Simulation summary

According to HISS, the H interstitial near the amorphous Al2O3/bixbyite In2O3(001) interface (0.6 Å into the amorphous Al2O3 from interface 2, bonded to 1 O at charge +1, bonded to 2 Al at charge -1) (remark: one site in one model; one charge is only metastable; the same calculation in HSE06 missed its lab check) has a transition level above valence band of bixbyite In2O3 (+1/0) of 6.50 eV.